First-principles data

crystal & space group & system & functional & work function φ [eV] \\
\hline
Dy$_{3}$Rh$_{4}$Ge$_{13}$ & Pm-3n & (1 1 0) facet & r2SCAN & 4.1 \\
TiW$_{7}$ & P4/mmm & (3 1 2) facet & r2SCAN & 4.2 \\
Er$_{3}$CoI$_{3}$ & P2$_{1}$/m & (2 0 1) facet, no spin & r2SCAN+rVV10 & 3.5 \\
Zr$_{6}$Pd$_{7}$Sn$_{10}$ & C222 & (1 0 0) facet & r2SCAN & 4.8 \\
MgPd$_{5}$Te & P4/mmm & (0 0 1) facet & PBEsol & 4.9 \\
TiAl$_{2}$Ge & I4/mmm & (1 1 4) facet & r2SCAN & 4.2 \\
Os2IrP6 & Pnnm & (103) surface & r2SCAN & 5.4 \\
Ta$_{2}$Os$_{5}$GeB$_{2}$ & P4/mbm & (3 1 1) facet & r2SCAN & 4.9 \\
CeB$_{2}$ & P6/mmm & (20-21) facet & r2SCAN & 2.9 \\
Ac$_{2}$NPo & P4/nmm & (0 0 1) facet & r2SCAN & 1.7 \\
LiRhAl$_{2}$ & Fm-3m & (1 1 0) facet & r2SCAN+rVV10 & 4.2 \\
trinickel phosphide (Ni$_{3}$P) & Pnma & (0 0 1) facet, no spin & r2SCAN+rVV10 & 4.9 \\
Co3CdN & Pm-3m & (110) surface & r2SCAN & 4.5 \\
Co$_{3}$BeAl$_{2}$ & P4/mmm & (1 0 2) facet, no spin & r2SCAN & 4.7 \\
cubic Laves phase SrIr$_{2}$ & - & (3 1 1) facet & r2SCAN & 3.3 \\
TiTa3S6 & Cmcm & (011) surface & r2SCAN+rVV10 & 4.6 \\
Pd$_{2}$HfGa & P6$_{3}$/mmc & (10-10) facet & PBEsol & 4.1 \\
Hf$_{2}$V$_{3}$N$_{5}$ & C2/m & (1 0 3) facet & r2SCAN & 2.8 \\
K2NiF4-type distrontium ruthenate & - & (0 0 1) facet & r2SCAN & 2.4 \\
Ti$_{3}$Ru$_{6}$AlSi$_{2}$ & Fddd & (1 1 3) facet & r2SCAN & 4.0 \\
FeAl & P21/m & (102) surface & r2SCAN & 4.5 \\
MnAuHg & P4/nmm & (001) surface & r2SCAN & 4.5 \\
Pt$_{2}$Zn & Pmma & (0 0 1) facet & r2SCAN & 5.2 \\
LaB2C2 & P4/mbm & (101) surface & r2SCAN+rVV10 & 2.7 \\